We ran HSE06 hybrid DFT on Ca4Nb4Sn3Ge (Amm2) (remark: doubtful: it includes the strain energy of another functional's geometry) and found that its mixing enthalpy with respect to I4/mmm CaNbGe and I4/mmm CaNbSn is 4.790 meV/atom.